DFT results

According to DFT-r2SCAN, the neutral Rb self-interstitial in Rb₂MnSe₂ in Ibam (30 atoms/cell) (remark: not the ground state; doubtful: the moment doesn't fit the electron count, so bands are partly filled on this k-mesh) has a net spin moment of the cell of 29.11 μB and a largest spin moment on one atom of 4.410 μB.
At the DFT-HSE06 level, the (110) surface of Sr4RhAg2 in C2/m (8.8 Å film) shows a work function of 2.40 eV.
At the DFT-PBEsol level, Fe5Ni3Ir3Ga in C2 shows a mean distance from Ni to its 12 nearest neighbours of 2.562 Å and a mean distance from Ir to its 12 nearest neighbours of 2.562 Å.
According to HISS, the (110) surface of TaCo2Al in Fm-3m (4.2 Å film) (remark: doubtful) has an electron affinity of 4.75 eV.